{"formula": "gaseous Rh(chd)", "case": "name: (1,3-cyclohexadiene)rhodium", "xc": "B2GP-PLYP-D3(BJ)//ωB97X-D3(BJ)", "remark": "not checked against measurements", "vertical ionization energy [eV]": 5.83, "adiabatic ionization energy [eV]": 5.59}
{"formula": "one Ag atom on free-standing monolayer 1T-ZrS2 with two S vacancies, one in each face and as close as they can be", "case": "where it lands, in a periodic sheet of 46 atoms", "xc": "r2SCAN+rVV10", "highest filled level relative to the vacuum (on the atom's side) [eV]": -5.10, "lowest empty level relative to the vacuum (on the atom's side) [eV]": -4.99}
{"formula": "[Hf(SO4)(OH)2(H2O)3] dissolved in water", "case": "octahedral, singlet, ligand bound by 1 sulfuryl O; ligand, in any protonation state: sulfate", "xc": "B3LYP-D4/C-PCM with 12 explicit outer waters", "mean bond length from Hf to the ligand's sulfuryl O [Å]": 2.141, "mean bond length from Hf to hydroxide [Å]": 2.006, "mean bond length from Hf to water [Å]": 2.198, "number of hydrogen bonds donated to the outer waters": 5, "number of hydrogen bonds accepted from the outer waters": 6}
{"formula": "gaseous GaCl2(NH2)⁺", "case": "doublet, cation of: amidodichlorogallium", "xc": "ωB97X-D3(BJ)", "Hirshfeld charge on the Ga atom [e]": 0.68, "Hirshfeld charge on each Cl atom [e]": -0.06, "Hirshfeld charge on the amido ligand [e]": 0.43, "Hirshfeld spin population on the Ga atom": 0.04, "Hirshfeld spin population on each Cl atom": 0.01, "Hirshfeld spin population on the amido ligand": 0.95}
{"formula": "Y/Ta co-substituted Hf0.5Zr0.5O2 (monoclinic, P21/c) with cation fractions of 3.12% and 3.12%, respectively", "case": "fully relaxed Hf15Zr15YTaO64 supercell, one special quasi-random structure", "xc": "r2SCAN+rVV10", "mean static permittivity (at fixed strain)": 18.7, "lowest principal static permittivity (at fixed strain)": 15.3, "middle principal static permittivity (at fixed strain)": 19.6, "highest principal static permittivity (at fixed strain)": 21.3}
{"formula": "amorphous SiO2 film surface with an areal OH density of 4.1/nm²", "case": "reaction O-H* + Hf(NMe2)4 → O-Hf(NMe2)3* + HNMe2 (Hf(NMe2)4 = tetrakis(dimethylamido)hafnium) at a full inhibitor layer of 2,2,6,6-tetramethyl-3,5-heptanedione (enol) (bound by Hthd + OH* → C11H19O2* + H2O; 1.4 per nm²), in-plane cell area 1.45 nm²", "xc": "rev-vdW-DF2//r2SCAN+rVV10", "remark": "not checked against measurements; from a constrained structure, not a true saddle; one patch of a glass that a learned potential made; the reference layer relaxed to a lower form; the slab has a lower form", "transition-state energy (relative to the separated reactants) [eV]": 0.53, "activation barrier (from the adsorbed state) [eV]": 1.30}
{"formula": "exchange reaction SnCl2(g) + Al(CH3)3(g) → Sn(CH3)Cl(g) + Al(CH3)2Cl(g)", "xc": "PBE0-D3(BJ)//ωB97X-D3(BJ)", "remark": "not checked against measurements", "reaction enthalpy at 298 K [kJ/mol]": -14.5}
{"formula": "[SbCl3(H2O)] dissolved in water", "case": "SS-4 geometry, singlet spin state", "xc": "B3LYP-D4/C-PCM with no outer waters", "shortest bond length from Sb to Cl [Å]": 2.424, "longest bond length from Sb to Cl [Å]": 2.485, "bond length from Sb to water [Å]": 2.600}
{"formula": "clean (111) surface of Al", "case": "reaction SiMe3* → SiMe2* + Me* (further dissociation; following SiMe3(NMe2) → SiMe3* + NMe2*; the grafted Si is bonded to one Al of the surface), in-plane supercell area 1.10 nm²", "xc": "r2SCAN+rVV10", "remark": "not checked against measurements; the initial surface has a lower form", "reaction energy [eV]": 0.04}
{"formula": "the aqueous oxidation of the Si-H bond of SiH(SiH3)2-H (a cluster model of silicon) by Br2", "case": "3 further explicit waters, etchant at 1 mol/L, one-step oxidation", "xc": "LC-ωPBE-D3(BJ)/SMD//B3LYP-D4", "remark": "this method missed its lab check", "Gibbs energy of the reactant complex relative to the separated reactants (25 °C) [kJ/mol]": 24.0, "Gibbs energy of the product complex relative to the separated reactants (25 °C) [kJ/mol]": -227.7}
{"formula": "formation of surface-bound cyclopentadiene (C5H6) and H from adsorbed cyclo[CH2CH2CHCHCH] on the Si termination of NbSi2(10-12)", "xc": "optB88-vdW//rev-vdW-DF2", "remark": "not checked against measurements", "reaction energy (each species adsorbed separately) [eV]": 0.08}
{"formula": "amorphous solid Cu80C20", "case": "rapidly cooled from the liquid state", "xc": "PBEsol", "remark": "some light atoms bonded to each other; not fully relaxed; a learned potential made the glass", "typical distance from C to the nearest C [Å]": 1.34, "typical distance from C to the nearest Cu [Å]": 1.95, "typical distance from Cu to the nearest Cu [Å]": 2.41}
{"formula": "In-Zn-O in the amorphous phase (In:Zn at. ratio 1:2)", "case": "O atom (bonded to 2 In and 2 Zn; 2.46 Å from the defect) at interstitial H (charge -1; as H on metal; nearest metals Zn at 1.6 Å, In at 2.0 Å, Zn at 2.3 Å, Zn at 2.8 Å and In at 3.3 Å)", "xc": "r2SCAN", "remark": "not checked against measurements; a learned potential made the glass; usually not the lowest form at this charge; without the cell's charged background, about 0.2 eV higher per unit of positive charge; with the core hole its sign may differ", "initial-state O 1s binding-energy shift (relative to its element's mean in the defect-free film) [eV]": -0.05, "initial-state O 1s binding-energy shift (relative to the same atom without the defect) [eV]": -0.29}
{"formula": "gas-phase dissociative ionization e⁻ + Ir(CO)(CNMe) → Ir(CO) + CNMe⁺ + 2 e⁻", "case": "CNMe: methyl isocyanide", "xc": "B2GP-PLYP-D3(BJ)//ωB97X-D3(BJ)", "remark": "not checked against measurements", "thermochemical threshold energy at 0 K [eV]": 13.71}
{"formula": "a free-standing (111) film of 5 cation layers cut from polar orthorhombic (Pca21) ZrO2", "case": "polar axis c, with 4 × (O replaced by 2 F) on each face per 46 Å² cell", "xc": "r2SCAN+rVV10", "remark": "not checked against measurements", "mean bond length of F bound to 1 cation (at the polarization's positive face) [Å]": 1.89, "mean Bader charge of F bound to 1 cation (at the polarization's positive face) [e]": -0.65, "mean bond length of F bound to 2 cations (at the polarization's positive face) [Å]": 2.16, "mean Bader charge of F bound to 2 cations (at the polarization's positive face) [e]": -0.74, "mean bond length of F bound to 3 cations (at the polarization's positive face) [Å]": 2.24, "mean Bader charge of F bound to 3 cations (at the polarization's positive face) [e]": -0.79}
{"formula": "gas-phase dissociative ionization e⁻ + B(vinyl)Cl2 → BCl2⁺ + C2H3 + 2 e⁻", "xc": "PBE0-D3(BJ)//ωB97X-D3(BJ)", "remark": "not checked against measurements", "thermochemical threshold energy at 0 K [eV]": 12.30}